Task: estimate the r²SCAN result for La5Bi4Te (Immm).
Answer: bulk modulus 52 GPa

Task: estimate the r2SCAN+rVV10 result for AgRhTe4 (P21/c).
Answer: bulk modulus 74 GPa

Q: What does r²SCAN give for Sr$_2$Pt$_4$As$_2$P (I$\bar{4}$m2, #119)?
A: The bulk modulus is 117 GPa.

Task: estimate the r2SCAN+rVV10 result for La$_2$YO$_3$ (P$\bar{3}$m1, #164).
Answer: bulk modulus 140 GPa

Task: estimate the r2SCAN+rVV10 result for YReB4 (Pbam).
Answer: bulk modulus 242 GPa

Q: What does r²SCAN give for HfOsSb (F-43m)?
A: The bulk modulus is 166 GPa.

Q: What does r²SCAN give for Pt$_7$Cu (Fm$\bar{3}$m, #225)?
A: The bulk modulus is 261 GPa.

Q: What does r²SCAN give for iron disilicide (Cmce, #64)?
A: The bulk modulus is 197 GPa.
Measurements on FeSi2 (Cmce) find a bulk modulus of 243.5 GPa.

Task: estimate the r2SCAN+rVV10 result for beta-sodium metavanadate.
Answer: bulk modulus 43 GPa

Task: estimate the r²SCAN result for Zr$_3$TiCu$_2$ (Fd$\bar{3}$m, #227).
Answer: bulk modulus 117 GPa

Q: What does r²SCAN give for Ra5Nb5O17 (Immm)?
A: The bulk modulus is 105 GPa.

Q: What does r²SCAN give for Pd$_5$Zn$_2$Al (Pbam, #55)?
A: The bulk modulus is 167 GPa.